Simulation summary

NaBaAgSiO4 (I-4) by DFT-HSE06 => calculated bandgap 3.38 eV
GeB$_2$O$_4$ (Pbcn, No. 60) by DFT-HSE06 => calculated bandgap 4.30 eV
CsTaS$_3$ (Cmc2$_1$, No. 36) by evGW0 => calculated bandgap 1.73 eV
Ag$_3$VSe$_4$ (P$\bar{4}$3m, No. 215) by DFT-HSE06 => calculated bandgap 1.57 eV
Sr$_2$P$_7$Br (P2$_1$3, No. 198) by DD-r2SCANH with spin-orbit coupling => calculated bandgap 3.24 eV
ordered Ga$_{0.2}$Al$_{0.8}$As (I$\bar{4}$, No. 82), start: r²SCAN by GW (G0W0 from r2SCAN) => calculated bandgap 2.41 eV
NaY$_6$Zr$_2$N$_9$ (R3m, No. 160) by DFT-r2SCAN => calculated bandgap 0.85 eV
Ga(SeH)Se (Cc, No. 9) by DFT-HSE06 => calculated bandgap 2.87 eV